Computed values

Compound  Space group  System  Functional  Remark  Result
Ga3B3NAs5  P2  Sn substituting for As (site 1 of 3), 1 in 10  HSE  -  calculated energy separation between the highest filled and lowest empty states 0.000 eV
In6As5Sb  C2  neutral In-on-As antisite (site 4 of 5), 36-atom cell  r²SCAN+rVV10  doubtful: the moment doesn't fit the electron count, so bands are partly filled on this k-mesh  calculated energy separation between the highest filled and lowest empty states 0.000 eV
laitakarite (Bi<sub>4</sub>Se<sub>3</sub>)  -  Be<sub>Bi</sub> center (3-fold site), 1 in 16  BEEF-vdW  doubtful: the moment doesn't fit the electron count, so bands are partly filled on this k-mesh  calculated energy separation between the highest filled and lowest empty states 0.000 eV
PtPdTe2Se2  P21/c  Cl substituting for Se, 1 in 8  optB88-vdW  -  calculated energy separation between the highest filled and lowest empty states 0.000 eV
F<sub>5</sub>MnSc  C2/c  Sb<sub>Mn</sub> center, 1 in 4  LDA  -  calculated energy separation between the highest filled and lowest empty states 0.491 eV
CuMoNbW  F-43m  Fe<sub>Cu</sub> center, 1 in 8  GGA-PBEsol  doubtful: the moment doesn't fit the electron count, so bands are partly filled on this k-mesh  calculated energy separation between the highest filled and lowest empty states 0.000 eV
As<sub>3</sub>GaIn<sub>2</sub>  R3  Fe<sub>Ga</sub> center (site 1 of 2), 1 in 4  r²SCAN  -  calculated energy separation between the highest filled and lowest empty states 0.087 eV
Al2O3  Pm  N substituting for O (site 8 of 9), 1 in 18  HSE  -  calculated energy separation between the highest filled and lowest empty states 3.255 eV; total spin moment m<sub>s</sub> of the cell 1 μ_B; maximum local spin moment 0.648 μ_B
Nb2AsP  C2  -  HSE  -  calculated energy separation between the highest filled and lowest empty states 0.000 eV
AgSe2NbO7  Cmcm  Bi substituting for Se, 1 in 8  DD-RSH-CAM  -  calculated energy separation between the highest filled and lowest empty states 2.084 eV; total spin moment m<sub>s</sub> of the cell 1 μ_B; maximum local spin moment 0.478 μ_B
chalcopyrite CuGaTe<sub>2</sub>  I-42d  Fe<sub>Cu</sub> center, 1 in 8  GGA-PBEsol  -  calculated energy separation between the highest filled and lowest empty states 0.154 eV
Ga2AlAs3  R3  neutral As vacancy (site 3 of 4), 48-atom cell  HSE  -  calculated energy separation between the highest filled and lowest empty states 0.000 eV
Ge<sub>7</sub>SiSn<sub>6</sub>  R3m  -  HSE  -  calculated energy separation between the highest filled and lowest empty states 0.000 eV
Pb<sub>4</sub>S<sub>7</sub>Sn<sub>3</sub>  C2  Ga<sub>Pb</sub> center (site 3 of 4), 1 in 8  GGA-PBEsol  -  calculated energy separation between the highest filled and lowest empty states 0.000 eV
Ag<sub>2</sub>Ga<sub>2</sub>S<sub>3</sub>Te  C2  As<sub>S</sub> center (site 1 of 2), 1 in 12  LDA  -  calculated energy separation between the highest filled and lowest empty states 0.000 eV
Br<sub>2</sub>CoH<sub>4</sub>O<sub>2</sub>  C2/m  S<sub>Br</sub> center, 1 in 6  TM  -  calculated energy separation between the highest filled and lowest empty states 0.087 eV
HgIn<sub>4</sub>P<sub>4</sub>S  R3m  Sb<sub>S</sub> center, 1 in 4  HSE  -  calculated energy separation between the highest filled and lowest empty states 0.000 eV
As<sub>2</sub>CuMn<sub>2</sub>O<sub>8</sub>  P-1  -  HSE  -  calculated energy separation between the highest filled and lowest empty states 2.347 eV; maximum local spin moment 4.593 μ_B
ordered InAs<sub>0.5</sub>Sb<sub>0.5</sub>  Pm  Sn<sub>Sb</sub> center (site 3 of 3), 1 in 6  r²SCAN  -  calculated energy separation between the highest filled and lowest empty states 0.000 eV
2H-CuO<sub>2</sub>Y  -  Ta<sub>Y</sub> center, 25% Ta  mTASK  -  calculated energy separation between the highest filled and lowest empty states 0.532 eV
Pb<sub>6</sub>S<sub>7</sub>Sn  R-3  Bi<sub>S</sub> center (next to 6 Pb), 1 in 28  HSE  -  calculated energy separation between the highest filled and lowest empty states 0.000 eV
Mo<sub>3</sub>Se<sub>4</sub>Te<sub>4</sub>Ti  P3m1  -  HISS  -  calculated energy separation between the highest filled and lowest empty states 0.000 eV
chalcopyrite As<sub>2</sub>CdSi  -  Bi<sub>Cd</sub> center, 12.5% Bi  HSE  -  calculated energy separation between the highest filled and lowest empty states 0.000 eV
NiO<sub>2</sub>Te  P1  -  GGA-PBEsol  -  calculated energy separation between the highest filled and lowest empty states 0.019 eV
As<sub>7</sub>GaIn<sub>7</sub>P  P1  Ga<sub>As</sub> (q = 0) center (site 4 of 7), 32-atom cell  r²SCAN+rVV10  -  calculated energy separation between the highest filled and lowest empty states 0.000 eV
Bi<sub>3</sub>Ge<sub>2</sub>SbTe<sub>8</sub>  P1  Te<sub>Bi</sub> (q = 0) center (site 1 of 3), 28-atom cell  SCAN+rVV10  -  calculated energy separation between the highest filled and lowest empty states 0.000 eV
TlFeF6  R-3  neutral F interstitial, 32-atom cell  evGW0@r²SCAN  -  calculated energy separation between the highest filled and lowest empty states 3.586 eV
antiperovskite InNTi<sub>3</sub>  -  Sn<sub>Ti</sub> center, 16.7% Sn  HSE  -  calculated energy separation between the highest filled and lowest empty states 0.000 eV
Ge2As2Te5  P-3m1  Sc substituting for Te (next to 3 As), 1 in 20  r²SCAN-L  -  calculated energy separation between the highest filled and lowest empty states 0.000 eV
FrYO2  P63/mmc  N substituting for O, 1 in 16  revM06  -  calculated energy separation between the highest filled and lowest empty states 3.783 eV; total spin moment m<sub>s</sub> of the cell 1 μ_B; maximum local spin moment 0.559 μ_B
HgTe  P3<sub>2</sub>21  Zr<sub>Hg</sub> center, 1 in 12  HSE  -  calculated energy separation between the highest filled and lowest empty states 0.000 eV
As<sub>2</sub>Nb  C2/m  Cu<sub>As</sub> center (8-fold site), 1 in 24  HSE  -  calculated energy separation between the highest filled and lowest empty states 0.000 eV